crystal  case  functional  remark  segregation energy from its most stable site in bulk Mo (negative if bound) (most stable site) [eV]
F at the Σ13 (510)[001] symmetric tilt grain boundary in bcc Mo  1.32 solute atoms per nm²  GGA-PBEsol  the same calculation in r2SCAN missed its lab check  -2.81